FeAs3 (P-1, #2) by r2SCAN meta-GGA -> heat of formation -0.1 eV atom⁻¹
ThCe3O8 (Pm-3m, #221) by r2SCAN meta-GGA -> ρ 7.87 g/cm^3, decomposition energy ΔEd (compound minus competing phases) 7 meV/atom, cohesion energy 7.21 eV atom⁻¹
Mg2Cs2SiSe (Pmma, #51) by r²SCAN+rVV10 -> ρ 3.73 g/cm^3, decomposition energy ΔEd (compound minus competing phases) 94 meV/atom, cohesion energy 2.78 eV atom⁻¹
BaZr(BO3)2 (barium zirconium borate) (R-3, #148) by HSE06 hybrid DFT -> calculated band gap 6.2 eV
Lu3Au3Sb4 (P63mc) by r2SCAN meta-GGA -> total magnetic moment per atom 0.0 Bohr magnetons per atom
HgTi15O32 (P-1) by r²SCANh -> heat of formation -3.1 eV atom⁻¹
MgIn2Te4 (magnesium indium telluride) (I-4, #82) by DFT (PBEsol) -> total magnetic moment per atom 0.0 Bohr magnetons per atom
OsScHo2B8 (Pmc21, #26), (140) facet by r2SCAN meta-GGA -> specific surface energy 2.3 J/m2
NbMo3O11 (P21/m) by r²SCAN+U+rVV10 (remark: the magnetic order is undecided) -> largest local moment 0.57 Bohr magnetons, saturation magnetization 0.05 T, E(lowest non-FM order) − E(FM) 0.0 meV per magnetic atom
perovskite lanthanum yttriate by r²SCAN+rVV10 -> incompressibility 148 GPa
CsTh5Rh16Ge10As4 (P4/mmm) by r2SCAN meta-GGA -> ρ 9.87 g/cm^3, decomposition energy ΔEd (compound minus competing phases) 97 meV/atom, cohesion energy 5.47 eV atom⁻¹, density of states at the Fermi energy 0.51 per eV per atom
cubic perovskite rubidium magnesium trichloride by evGW0 -> calculated band gap 8.2 eV
Mg2Nb3N5 (C2/m), (010) surface, sites: 1 by RPA, on RPBE's structures -> hydrogen adsorption energy in the random phase approximation -0.09 eV
TcAlSi23O47 (P1, #1) by r2SCAN meta-GGA (remark: the magnetic order is undecided) -> total magnetic moment per atom 0.1 Bohr magnetons per atom
Sn4Mg4Sr3 (Immm, #71) by r2SCAN meta-GGA -> shear modulus 33 GPa, Young's modulus (Y) 78 GPa
Mg5Bi2Te2 (P-4m2), (112) surface by r²SCAN+rVV10 -> specific surface energy 0.5 J/m2
Dy3Sc2Ga3O12 (I41/acd) by r2SCAN meta-GGA -> ρ 6.70 g/cm^3, decomposition energy ΔEd (compound minus competing phases) 128 meV/atom
La2O2(O2) (C2/m) by DFT (PBEsol) -> calculated Eg (direct) 2.74 eV
SrTa2O6 (Pbcn) by r2SCAN meta-GGA -> shear modulus 58 GPa, Young's modulus (Y) 148 GPa
La2C3N6 (C2/m, #12) by the study of doping limits (r²SCAN, against HSE06's band edges) -> n-type Fermi-level limit below EC -0.10 eV, p-type pinning level E_pin − E_VBM 1.72 eV, larger of the n-type and p-type doping limits 1.72 eV
Ni3K2O7 (P-1, #2) by DFT (PBEsol) -> atomic volume 12 Å3/atom
BiAg2BrF4 (C2/m, #12) by HSE06 hybrid DFT -> atomic volume 17 Å3/atom
NaGeSi2BO8 (P-1, #2) by r²SCAN+rVV10 -> total magnetic moment per atom 0.0 Bohr magnetons per atom
GdCeN2 (R-3m, #166) by r2SCAN meta-GGA -> ρ 8.51 g/cm^3, decomposition energy ΔEd (compound minus competing phases) 4 meV/atom, cohesion energy 6.13 eV atom⁻¹, density of states at the Fermi energy 0.49 per eV per atom